Computed values

N vacancy with added O near the Al2O3/GaN(0001) interface, 4.1 Å inside GaN from interface 1, Al2O3/GaN on the (0001) Ga face | HISS (remark: one site in one model; shallow levels aren't counted) | stable charge across the gap of GaN 1 e
N_3≡Mg configuration, Mg substituting for the dangling-bond Ga, near the interface of Si3N4 on the polar GaN faces, 0.6 Å inside GaN from interface 1, Si3N4/GaN on the (0001) Ga face | HSE06 (remark: one site in one model; shallow levels aren't counted) | stable charge across the gap of GaN 0.00 e